Computed values

| Formula | System | Theory | Remark | Result |
|---|---|---|---|---|
| Ge(111), with one Br on each top Ge atom | etch step Br2(g) → Br (on a further Br) + Br (on the site's neighbour Br and a further Br), with none of the surface's bonds parted (the first reaction of Br2 near the Ge-Ge back bond of (*Ge)3GeBr), 1.25 nm² cell | transition-state theory on HSE06-D3(BJ)//r²SCAN+rVV10 | r2SCAN+rVV10 missed its lab check on barriers; a lower path may exist; another bond may react more easily | log base 10 of the number of barrier crossings per second per open site from the gas at 25 °C and 1 Torr -34.6; log base 10 of the number of barrier crossings per second per open site from the gas at 250 °C and 1 Torr -18.9; log base 10 of the number of barrier crossings per second per open site from the gas at 600 °C and 1 Torr -10.4; log₁₀[k(25 °C)/s⁻¹] for reaction from the adsorbed complex -28.1; log₁₀[k(250 °C)/s⁻¹] for reaction from the adsorbed complex -10.9; log₁₀[k(600 °C)/s⁻¹] for reaction from the adsorbed complex -1.8 |
| bixbyite yttrium(III) oxide | yttrium-site nickel, charge -1, spin 1, on the Y site with 6 O at a mean 2.28 Å, about S6 symmetry, nucleus: Ni with 6 O at 2.24 Å, part of the defect and with the most spin | DD-PBE0 on HSE06 geometries | transition-metal guests' couplings missed their lab check; the orbital term is left out, and may be large | dipolar hyperfine parameter T for ⁶¹Ni (A∥ = A_iso + 2T) 8.43 MHz |
| bare amorphous Al2O3 | C atom (bonded to 3 H and Al, and to Al of the surface) of intact adsorbed AlMe3, coverage 0.90 per nm² | PBEsol ΔSCF on r²SCAN+rVV10 geometries | its lab check passed, but had no case like this; one small patch, and a learned potential made the glass; at best metastable, as a reacted form is lower | C 1s binding energy (referenced to the vacuum level of the adsorbate-free surface, calibrated to one measured line) 289.96 eV |
| adsorbate layer of NO on NiAl(100) with Al termination | 1.0 nm² cell | rev-vdW-DF2 | the surface itself rearranges; at best metastable in rev-vdW-DF2 | surface work function at 11.0 adsorbates/nm² 5.60 eV; average Bader charge per adsorbate at a coverage of 11.0 nm⁻² -2.24 e |